Simulation summary

With DFT (PBEsol), we obtain for ruthenium atoms randomly occupying silicon lattice sites in RuSi (ruthenium monosilicide) (Pm3̄m) (2.8 per 100 lattice sites, or 6% of the Si sites) a volumetric mass density of 8.89 g/cc and a volume change relative to the perfect crystal with the same number of lattice sites (uncertainty at least 0.5 percentage points) of 0.6 %.
With HSE06 ΔSCF on r2SCAN geometries, we obtain for an O atom (neighbours In at 2.11 Å (which has 4 O), In at 2.11 Å (6 O), In at 2.12 Å (6 O); 2.83 Å from the defect) at an O vacancy holding one H (charge -1; as H on metal; the missing O was bonded to 2 In and 1 Ga; nearest metals In at 1.8 Å, In at 2.1 Å, Ga at 2.1 Å, In at 3.7 Å and Ga at 3.7 Å) in amorphous InGaO_x (In/Ga = 1/1) (remark: not checked against measurements; a learned potential made the glass; metals trap two of the electrons, and in HSE06 such forms are almost never as stable as charge +1; without the cell's charged background, about 0.2 eV higher per unit of positive charge) a ΔE_B(O 1s) with respect to the pristine-film O average of -0.97 eV.